Formula  Symmetry  System  Functional  Remark  Result  expt.
tetragonal Ag₂Ca₅Sb  I4/mcm, tetragonal  -  r2SCAN+rVV10  -  maximum on-site magnetic moment 0.03 Bohr magnetons; volume magnetization μ_0M 0.02 T; absolute value of the spin polarization at E_F 25 %  -
LaYPd5Si2  P4/mmm  (112) surface  r²SCAN  -  surface energy γ 1.39 J m⁻²  -
monoclinic Al₂MgCaSi₂N₆  P2₁, monoclinic  (001) face  r²SCAN  -  surface energy γ 1.94 J m⁻²  -
hexagonal Ca₃C₂₄F₂  P6/mmm, hexagonal  -  r2SCAN+rVV10  -  net spin moment 0.00 μ_B/atom  -
orthorhombic InBO₃  Cmcm, orthorhombic  -  r2SCAN+rVV10  -  theoretical energy gap 2.99 eV  InBO3 (calcite type, R-3c): band gap = 5.3 eV (powder)
rhombohedral Sn₄Zr₉N₆  R3̄m, rhombohedral  (0001) face  r²SCAN  on (0001), next to Sn  r2SCAN H₂O(g) dissociative chemisorption barrier 0.75 eV; r²SCAN barrier height ΔE‡ for dissociating adsorbed H₂O 0.86 eV; energy of the H₂O dissociation transition state with the r2SCAN functional 0.75 eV; r2SCAN final-state (FS) energy of H₂O split into neighbouring adsorbates 0.09 eV  -
orthorhombic Ta₂Zn₄O₉  Pbcn, orthorhombic  -  r²SCAN  -  volume per atom 11.0 Å^3/atom  -
Rb4BaCaH8  Pmna  -  r2SCAN+U ΔSCF, scaled to measurement  in a strongly distorted host  predicted lowest Ce³⁺ 4f → 5d excitation energy 2.23 eV  -
luzonite (Cu₃AsS₄)  -  -  r²SCAN  -  net spin moment 0.00 μ_B/atom  -
rhombohedral Th₅Ca₂N₆Cl₂F₄  R3̄m, rhombohedral  -  r2SCAN+rVV10  -  calculated density 7.35 g/cc; ΔE vs. competing phases 75 meV/atom; cohesive energy 6.52 eV per atom  -
orthorhombic Ga₄Pt₁₇Mg₃  Pmmm, orthorhombic  (321) face  r²SCAN  -  work function φ 4.94 eV  -
SrLaY4O8  Pmn21  -  r²SCAN  -  net spin moment 0.00 μ_B/atom  -
rock-salt MgSe  -  (100) face  r²SCAN  -  ionization energy 5.52 eV  -
NaLi3TiTeSe3  P21  -  r2SCAN+rVV10  -  theoretical energy gap 2.05 eV  -
2H-YCuO2  P63/mmc  -  r2SCAN+U  -  bulk modulus B 126 GPa  -
monoclinic MoO₃  C2, monoclinic  -  r²SCAN  -  formation energy from the elements -2.00 eV per atom  MoO3 (Pnma): formation enthalpy = -174 kcal/mol (298 K)